First-principles data

Crystal; Space group; Case; Theory; Work function Φ [eV]
Ag3Au5; Cmmm; (221) surface; r2SCAN meta-GGA; 4.9
Tb₅Te₆ (101) surface; #12; -; r2SCAN+rVV10; 3.4
Ba3Zn2As4; C2/m; (10-1) surface; r2SCAN+rVV10; 3.3
CaRh₃C (110) surface; #221; -; r2SCAN meta-GGA; 3.8
HfSb (110) surface; #198; -; r2SCAN meta-GGA; 4.5
Y₂Ge₃ (110) surface; #71; -; r2SCAN meta-GGA; 4.0
Ti₅VFe₄ (110) surface; #123; -; r2SCAN meta-GGA; 4.5
B20 RuSi (100) surface; -; -; r2SCAN meta-GGA; 4.6
Fe₄RhGe (001) surface; #123; -; r2SCAN meta-GGA; 4.8
ScTaRu₂ (331) surface; #225; -; r2SCAN meta-GGA; 3.9
Zr₂NiAl₃ (213̄1) surface; #166; no spin; DFT (PBEsol); 3.9
RhAs; Pnma; (210) surface; DFT (PBEsol); 5.0
FeGe2; I4/mcm; (312) surface; r2SCAN meta-GGA; 4.4
Y₂N (0001) surface; #164; -; r2SCAN+rVV10; 4.0
KNb₅Te₈ (201̄) surface; #12; -; r2SCAN+rVV10; 3.2
Na₃Pt₇B₂ (011̄5) surface; #166; -; r2SCAN meta-GGA; 4.1